Calculated properties

We ran rev-vdW-DF2//r2SCAN+rVV10 on SiH2Cl2 on the InP(100) 2×2 reconstruction, P-dimer terminated, one H per dimer (associative (non-dissociative) adsorption at 0.72 nm⁻²) (remark: not checked against measurements; at best metastable, as a reacted form is lower in r2SCAN+rVV10) and found that its adsorption energy (negative if bound) is -0.43 eV.

When Ir(C2H4)2(acac) adsorbed on Ir(111) precovered with 11.2 Al per nm² (1.61 nm² cell, acac: acetylacetonate) is calculated with r2SCAN+rVV10//rev-vdW-DF2 (remark: the same calculation in rev-vdW-DF2 missed its lab check on clean surfaces; the surface itself rearranges; an adsorbed state may be short-lived; the search may have missed a lower arrangement of the layer), the adsorption energy E_ads (negative = bound) is -4.17 eV.

When SiH2I2_ad on the NiSi(111) facet terminated by both Ni and Si and already bearing PF3 at a surface density of 2.6 nm⁻² (supercell area of 1.16 nm²) is calculated with optB88-vdW//rev-vdW-DF2 (remark: the same calculation in rev-vdW-DF2 missed its lab check on clean surfaces; it may split as it lands), the adsorption energy E_ads (negative = bound) is -0.58 eV.

When CH3F/HfN(100) with mixed Hf/N termination is calculated with RPBE//rev-vdW-DF2 (remark: the same calculation in rev-vdW-DF2 missed its lab check), the adsorption energy E_ads (negative = bound) is -0.01 eV and the formation energy relative to CH4(g), HF(g) and H2(g) is 1.20 eV.

We ran RPBE//rev-vdW-DF2 on Ru(EtCp)2 adsorbed on Al-terminated RuAl(100) precovered with 13.6 H per nm² (supercell area of 1.61 nm²) (remark: the same calculation in rev-vdW-DF2 missed its lab check on clean surfaces) and found that its adsorption energy E_ads (negative = bound) is 0.02 eV.

We ran r2SCAN+rVV10 on octafluorocyclobutane adsorbed on hydroxylated bixbyite Y2O3(111), with 3.1 bridging OH per nm² (coverage 0.52 per nm², intact) (remark: not checked against measurements) and found that its adsorption energy (negative if bound) is -0.59 eV.

We ran r2SCAN+rVV10//rev-vdW-DF2 on Rh(EtCp)(cod) adsorbed on Rh(111) precovered with 10.2 H per nm² (1.57 nm² cell, cod: 1,5-cyclooctadiene) (remark: the same calculation in rev-vdW-DF2 missed its lab check on clean surfaces; the slab's lower magnetic state isn't used) and found that its adsorption energy E_ads (negative = bound) is -1.81 eV and its adsorption energy relative to that on the clean surface (positive = destabilized) is 0.15 eV.

When Co(CO)4 on Si-terminated CoSi2(111) with 5.4 Co atoms per nm² preadsorbed (supercell area of 1.12 nm²) is calculated with r2SCAN+rVV10//rev-vdW-DF2 (remark: the same calculation in rev-vdW-DF2 missed its lab check on clean surfaces; may include the slab's own magnetism; an adsorbed state may be short-lived; it may split as it lands), the adsorption energy E_ads (negative = bound) is -3.31 eV and the adsorption energy relative to that on the clean surface (positive = destabilized) is -1.23 eV.